Calculated properties

[r2SCAN+rVV10 on r2SCAN geometries] one excess Al atom in hydrogenated a-SiN at 20 at.% H, charge +3, Fermi level at mid-gap, mean over cells' lowest sites (remark: not checked against measurements; the glass is a bond-switching model; the guest binds to a flaw of the glass in some cells): incorporation energy with respect to bulk Al = 2.46 eV, formation energy with μ_Al set to the energy of an isolated Al atom = -1.28 eV